DFT results

LC-ωPBE-D3(BJ)/SMD//B3LYP-D4 gives the F⁻-assisted reaction GeH2(SiH3)-SiH3 + H2O (aq, Ge-Si cleavage, SiGe cluster model) (direct reaction in 1 M etchant without forming an adduct, 3 extra explicit solvent waters) (remark: this method missed its lab check; the change with temperature is unreliable; rough, as its top isn't a saddle; ωB97M-V's barriers for Ge and SiGe are far above those from measured etch rates) a log10 of the Eyring rate per bond in s⁻¹ (80 °C, 1 mol/L of etchant) of -16.3. LC-ωPBE-D3(BJ)/SMD//B3LYP-D4 gives the aqueous oxidation of the Ge-Ge bond of Ge(GeH3)(OH)2-GeH3 (a cluster model of germanium) by peracetic acid (3 further explicit waters, etchant at 1 mol/L, multistep oxidation) (remark: this method missed its lab check; the change with temperature is unreliable; ωB97M-V's barriers for Ge and SiGe are far above those from measured etch rates) a log10 of the Eyring rate per bond in s⁻¹ (80 °C, 1 mol/L of etchant) of -9.1. LC-ωPBE-D3(BJ)/SMD//B3LYP-D4 gives acid hydrolysis of the Ta–O bond in the Ta2O5 cluster model TaO(OH)2-OTaO(OH)2 by aqueous H3O⁺ (microsolvated by 4 additional H2O, c(etchant) = 1 mol/L, bond hydrolysis) (remark: this method missed its lab check; the change with temperature is unreliable; the metal has fewer neighbors than in many solids, so may react far more easily than its film; the metal may hold too few waters; ωB97M-V's barriers on metals are below measured ones; forms with a further bridge, which can be much lower, were left out) a log10 of the Eyring rate per bond in s⁻¹ (80 °C, 1 mol/L of etchant) of 2.4 and a log10 of the Eyring rate per bond in s⁻¹ (160 °C, 1 mol/L of etchant) of 4.3. LC-ωPBE-D3(BJ)/SMD//B3LYP-D4 predicts that the oxidation of the Si–Ge bond in Si(OSiH3)(GeH3)2-GeH3 (a cluster model of native-oxide-covered SiGe) by aqueous H2O2 (reactants plus 3 explicit H2O, etchant conc. 1 M, multistep oxidative route) (remark: this method missed its lab check; the change with temperature is unreliable; ωB97M-V's barriers for Ge and SiGe are far above those from measured etch rates) has a log10 of the Eyring rate per bond in s⁻¹ (80 °C, 1 mol/L of etchant) of -6.9. PBE0-D3(BJ)/SMD//B3LYP-D4 gives the aqueous cleavage of the Si-O bond of Si(OH)3-OSi(OH)3 (a cluster model of SiO2) by water (4 further explicit waters, in pure water, associative path) (remark: this method missed its lab check; the change with temperature is unreliable) a log10 of the Eyring rate per bond in s⁻¹ (80 °C, in pure water) of 0.1 and a log10 of the Eyring rate per bond in s⁻¹ (160 °C, in pure water) of 0.2. ωB97M-V/C-PCM//B3LYP-D4 gives the scission of the Si-N bond of Si(NHSiH3)2(NH2)-NHSiH3 (a Si3N4 model cluster) by HF2⁻ in aqueous solution (3 added explicit waters, c(etchant) = 1 mol/L, along the associative path) (remark: this method missed its lab check; the change with temperature is unreliable; probably overstates the barrier, as another protonated group would leave first; ωB97M-V's Si-N barriers are far below those from measured etch rates) a log10 of the Eyring rate per bond in s⁻¹ (80 °C, 1 mol/L of etchant) of 1.6. PBE0-D3(BJ)/SMD//B3LYP-D4 gives the aqueous cleavage of the Si-O bond of Si(SiH3)3-OH (a cluster model of silicon) by HF2⁻ (3 added explicit waters, c(etchant) = 1 mol/L, along the associative path) (remark: this method missed its lab check; the change with temperature is unreliable) a log10 of the Eyring rate per bond in s⁻¹ (80 °C, 1 mol/L of etchant) of 2.5. DLPNO-CCSD(T)/CBS//B3LYP-D4 plus ωB97M-V/SMD solvation predicts that acid hydrolysis of the Si–O bond in the SiO2 cluster model Si(OH)3-OSiH3 by aqueous H3O⁺ (3 added explicit waters, c(etchant) = 1 mol/L, along the associative path) (remark: this method missed its lab check; the change with temperature is unreliable; probably too high, as the hydronium must stay beside the bond) has a log10 of the Eyring rate per bond in s⁻¹ (80 °C, 1 mol/L of etchant) of -2.4 and a log10 of the Eyring rate per bond in s⁻¹ (160 °C, 1 mol/L of etchant) of -1.5. LC-ωPBE-D3(BJ)/SMD//B3LYP-D4 predicts that the oxidative attack of peracetic acid on the Ge–Si bond of Ge(SiH3)2F–SiH3 (a cluster mimicking SiGe) in aqueous medium (reactants plus 3 explicit H2O, etchant conc. 1 M, multistep oxidative route) (remark: this method missed its lab check; the change with temperature is unreliable; ωB97M-V's barriers for Ge and SiGe are far above those from measured etch rates) has a log10 of the Eyring rate per bond in s⁻¹ (80 °C, 1 mol/L of etchant) of -4.1. LC-ωPBE-D3(BJ)/SMD//B3LYP-D4 gives the aqueous cleavage of the Si-O bond of Si(OSi(OH)3)(OH)2-OSi(OH)3 (a cluster model of SiO2) by HF2⁻ (3 added explicit waters, c(etchant) = 1 mol/L, along the associative path) (remark: this method missed its lab check; the change with temperature is unreliable) a log10 of the Eyring rate per bond in s⁻¹ (80 °C, 1 mol/L of etchant) of 5.5. r2SCAN-D4/SMD//B3LYP-D4 gives OH⁻ attack on a Si(OH)3-NHCH3 cluster representing SiCN with Si–N bond rupture in aqueous medium (3 added explicit waters, c(etchant) = 1 mol/L, along the associative path) (remark: this method missed its lab check; the change with temperature is unreliable; ωB97M-V's Si-N barriers are far below those from measured etch rates) a log10 of the Eyring rate per bond in s⁻¹ (80 °C, 1 mol/L of etchant) of 5.2. LC-ωPBE-D3(BJ)/SMD//B3LYP-D4 gives Si–N bond cleavage in the silicon nitride cluster model Si(NH2)3-NH2 by F⁻ with NH4⁺ in aqueous solution (microsolvated by 3 additional H2O, c(preassociated etchant) = 1 mol/L, associative path) (remark: this method missed its lab check; the change with temperature is unreliable; ωB97M-V's Si-N barriers are far below those from measured etch rates) a log10 of the Eyring rate per bond in s⁻¹ (80 °C, 1 mol/L of preassociated etchant) of 5.4. r2SCAN-D4/SMD//B3LYP-D4 predicts that HCl attack on a GeCl3-OGeH3 cluster representing GeO2 with Ge–O bond rupture in aqueous medium (microsolvated by 3 additional H2O, c(preassociated etchant) = 1 mol/L, associative path) (remark: this method missed its lab check; the change with temperature is unreliable) has a log10 of the Eyring rate per bond in s⁻¹ (80 °C, 1 mol/L of preassociated etchant) of 2.2. ωB97M-V/C-PCM//B3LYP-D4 predicts that the aqueous cleavage of the Si-Si bond of Si(SiH3)(CH3)(OH)-SiH3 (a cluster model of silicon with carbon) by HF (3 added explicit waters, c(etchant) = 1 mol/L, along the associative path) (remark: this method missed its lab check; the change with temperature is unreliable) has a log10 of the Eyring rate per bond in s⁻¹ (80 °C, 1 mol/L of etchant) of -2.7. LC-ωPBE-D3(BJ)/SMD//B3LYP-D4 predicts that the aqueous reaction Si(NHSiH3)(OSiH3)(OH)-OSiH3 + H3O⁺ (acid hydrolysis of the Si-O bond, silicon oxynitride cluster model) (3 added explicit waters, c(etchant) = 1 mol/L, along the associative path) (remark: this method missed its lab check; the change with temperature is unreliable) has a log10 of the Eyring rate per bond in s⁻¹ (80 °C, 1 mol/L of etchant) of 2.3 and a log10 of the Eyring rate per bond in s⁻¹ (160 °C, 1 mol/L of etchant) of 2.5. LC-ωPBE-D3(BJ)/SMD//B3LYP-D4 gives Si–H bond cleavage in the silicon cluster model SiH(SiH3)2-H by HF2⁻ in aqueous solution (2 added explicit waters, c(etchant) = 1 mol/L, along the associative path) (remark: this method missed its lab check; the change with temperature is unreliable) a log10 of the Eyring rate per bond in s⁻¹ (80 °C, 1 mol/L of etchant) of -0.6. r2SCAN-D4/SMD//B3LYP-D4 gives the aqueous Si(OH)3-OSi(OH)3 + F⁻ reaction (Si–O cleavage, SiO2 cluster model) (4 added explicit waters, c(etchant) = 1 mol/L, along the associative path) (remark: this method missed its lab check; the change with temperature is unreliable) a log10 of the Eyring rate per bond in s⁻¹ (80 °C, 1 mol/L of etchant) of 4.1. PBE0-D3(BJ)/SMD//B3LYP-D4 gives the oxidation of the Ge–H bond in the SiGe cluster model Ge(SiH3)3–H by H2O2 in aqueous solution (3 additional explicit water molecules, 1 M etchant, single-step oxidation) (remark: this method missed its lab check; the change with temperature is unreliable; B3LYP-D4 and ωB97M-V disagree, so the saddle may be misplaced; ωB97M-V's barriers for Ge and SiGe are far above those from measured etch rates) a log10 of the Eyring rate per bond in s⁻¹ (80 °C, 1 mol/L of etchant) of -7.0. r2SCAN-D4/SMD//B3LYP-D4 gives HO2⁻-induced Si–O scission in Si(OH)3-OSiH3 (a cluster mimicking SiO2) in aqueous medium via a pathway that preserves the reagent's O–O bond (3 added explicit waters, c(etchant) = 1 mol/L, along the associative path) (remark: this method missed its lab check; the change with temperature is unreliable) a log10 of the Eyring rate per bond in s⁻¹ (80 °C, 1 mol/L of etchant) of 3.2. ωB97M-V/C-PCM//B3LYP-D4 gives the aqueous Hf(OH)3-OHf(OH)3 + F⁻ reaction (Hf–O cleavage, HfO2 cluster model) (1 further explicit water, etchant at 1 mol/L, a path on which the metal first binds the new group) (remark: this method missed its lab check; the change with temperature is unreliable; the metal has fewer neighbors than in many solids, so may react far more easily than its film; the metal may hold too few waters; with so few waters the separated reactants lie too high, so the etchant seems too reactive; ωB97M-V's barriers on metals are below measured ones; forms with a further bridge, which can be much lower, were left out) a log10 of the Eyring rate per bond in s⁻¹ (80 °C, 1 mol/L of etchant) of 1.1. ωB97M-V/C-PCM//B3LYP-D4 predicts that the aqueous cleavage of the Si-N bond of Si(SiH3)(NH2)2-NHSiH3 (a cluster model of silicon-rich nitride) by HF (3 added explicit waters, c(etchant) = 1 mol/L, along the associative path) (remark: this method missed its lab check; the change with temperature is unreliable; probably overstates the barrier, as another protonated group would leave first; ωB97M-V's Si-N barriers are far below those from measured etch rates) has a log10 of the Eyring rate per bond in s⁻¹ (80 °C, 1 mol/L of etchant) of 2.3. LC-ωPBE-D3(BJ)/SMD//B3LYP-D4 predicts that Ge–N bond scission by H3PO4(aq) in the Ge(OH)3-NH2 cluster model of an oxidized Ge nitride surface (3 added explicit waters, c(etchant) = 1 mol/L, along the associative path) (remark: this method missed its lab check; the change with temperature is unreliable) has a log10 of the Eyring rate per bond in s⁻¹ (80 °C, 1 mol/L of etchant) of 6.2 and a log10 of the Eyring rate per bond in s⁻¹ (160 °C, 1 mol/L of etchant) of 7.5. r2SCAN-D4/SMD//B3LYP-D4 predicts that the aqueous cleavage of the Zr-N bond of ZrF3-NHZr(OH)3 (a cluster model of the oxidised surface of a nitride of Zr) by acid hydrolysis with H3O⁺ (3 further explicit waters, etchant at 1 mol/L, hydrolysis) (remark: this method missed its lab check; the change with temperature is unreliable; the metal has fewer neighbors than in many solids, so may react far more easily than its film; the metal may hold too few waters; ωB97M-V's barriers on metals are below measured ones; forms with a further bridge, which can be much lower, were left out) has a log10 of the Eyring rate per bond in s⁻¹ (80 °C, 1 mol/L of etchant) of 5.0 and a log10 of the Eyring rate per bond in s⁻¹ (160 °C, 1 mol/L of etchant) of 6.5. LC-ωPBE-D3(BJ)/SMD//B3LYP-D4 predicts that the aqueous cleavage of the Si-O bond of SiF-O at a corner of the cube Si8O12, whose other corners bear H (a cluster model of SiO2) by H3PO4 (3 further explicit waters, etchant at 1 mol/L, associative path) (remark: this method missed its lab check; the change with temperature is unreliable) has a log10 of the Eyring rate per bond in s⁻¹ (80 °C, 1 mol/L of etchant) of 0.8 and a log10 of the Eyring rate per bond in s⁻¹ (160 °C, 1 mol/L of etchant) of 0.9. PBE0-D3(BJ)/SMD//B3LYP-D4 predicts that Si–Si bond scission in SiH2(SiH3)-SiH3 (Si cluster model) by aqueous F⁻ in the presence of NH4⁺ (microsolvated by 3 additional H2O, c(preassociated etchant) = 1 mol/L, associative path) (remark: this method missed its lab check; the change with temperature is unreliable) has a log10 of the Eyring rate per bond in s⁻¹ (80 °C, 1 mol/L of preassociated etchant) of -5.7. ωB97M-V/C-PCM//B3LYP-D4 gives the aqueous cleavage of the Si-O bond of SiF2-O in the ring SiF2O(SiH2O) (a cluster model of strained SiO2) by F⁻ (3 further explicit waters, etchant at 1 mol/L, associative path) (remark: this method missed its lab check; the change with temperature is unreliable; rough, as its top isn't a saddle) a log10 of the Eyring rate per bond in s⁻¹ (80 °C, 1 mol/L of etchant) of 5.0. r2SCAN-D4/SMD//B3LYP-D4 predicts that HF2⁻ attack on a Si(OH)F2-OSiH3 cluster representing SiO2 with Si–O bond rupture in aqueous medium (6 added explicit waters, c(etchant) = 1 mol/L, along the associative path) (remark: this method missed its lab check; the change with temperature is unreliable) has a log10 of the Eyring rate per bond in s⁻¹ (80 °C, 1 mol/L of etchant) of 7.7. LC-ωPBE-D3(BJ)/SMD//B3LYP-D4 gives the aqueous cleavage of the Si-N bond of Si(OH)3-NH2 (a cluster model of silicon nitride) by HF with H3PO4 (3 further explicit waters, etchant at 1 mol/L, its parts already together, associative path) (remark: this method missed its lab check; the change with temperature is unreliable; ωB97M-V's Si-N barriers are far below those from measured etch rates) a log10 of the Eyring rate per bond in s⁻¹ (80 °C, 1 mol/L of preassociated etchant) of 8.3 and a log10 of the Eyring rate per bond in s⁻¹ (160 °C, 1 mol/L of preassociated etchant) of 9.1. PBE0-D3(BJ)/SMD//B3LYP-D4 gives the aqueous cleavage of the Si-O bond of Si(CH3)3-OSi(OH)3 (a cluster model of a silylated oxide or low-k film) by water (helped by H2SO4) (3 additional explicit water molecules, 1 M preassociated etchant, direct pathway without adduct formation) (remark: this method missed its lab check; the change with temperature is unreliable) a log10 of the Eyring rate per bond in s⁻¹ (80 °C, 1 mol/L of preassociated etchant) of -2.1 and a log10 of the Eyring rate per bond in s⁻¹ (160 °C, 1 mol/L of preassociated etchant) of -1.0. PBE0-D3(BJ)/SMD//B3LYP-D4 gives the aqueous cleavage of the Sn-O bond of Sn(CH3)(OH)2-OSn(OH)2CH3 (a cluster model of a tin-oxo resist) by water (3 further explicit waters, in pure water, hydrolysis) (remark: this method missed its lab check; the change with temperature is unreliable; the metal has fewer neighbors than in many solids, so may react far more easily than its film; the metal may hold too few waters; ωB97M-V's barriers on metals are below measured ones; forms with a further bridge, which can be much lower, were left out) a log10 of the Eyring rate per bond in s⁻¹ (80 °C, in pure water) of 8.8 and a log10 of the Eyring rate per bond in s⁻¹ (160 °C, in pure water) of 7.9. PBE0-D3(BJ)/SMD//B3LYP-D4 predicts that the aqueous cleavage of the In-O bond of In(OH)2(H2O)-OIn(OH)2(H2O) (a cluster model of In2O3) by H2O2 (keeping its O-O bond) (3 further explicit waters, etchant at 1 mol/L, a path on which the metal first binds the new group) (remark: this method missed its lab check; the change with temperature is unreliable; the metal has fewer neighbors than in many solids, so may react far more easily than its film; the metal may hold too few waters; ωB97M-V's barriers on metals are below measured ones; forms with a further bridge, which can be much lower, were left out) has a log10 of the Eyring rate per bond in s⁻¹ (80 °C, 1 mol/L of etchant) of 7.3. PBE0-D3(BJ)/SMD//B3LYP-D4 gives Ga–O bond cleavage in Ga(OH)2(H2O)-OGa(OH)2(H2O) (Ga2O3 cluster model) by acetic acid in aqueous solution (pathway with the entering group first bound to the metal, at 1 M etchant with 3 more explicit waters) (remark: this method missed its lab check; the change with temperature is unreliable; the metal has fewer neighbors than in many solids, so may react far more easily than its film; the metal may hold too few waters; ωB97M-V's barriers on metals are below measured ones; forms with a further bridge, which can be much lower, were left out) a log10 of the Eyring rate per bond in s⁻¹ (80 °C, 1 mol/L of etchant) of 7.0.